DFT results

compound & system & functional & remark & result \\
\hline
m-ZrO2 & iron incorporated on the zirconium sublattice & HSE06 & this method missed its lab check on levels & PL FWHM (300 K, hole capture, initial charge -2) 0.65 eV \\
AlN & hafnium incorporated on the aluminum sublattice & HSE06 & a lower state may be missing; this method missed its lab check on levels & PL FWHM (300 K, hole capture, initial charge 0) 0.67 eV \\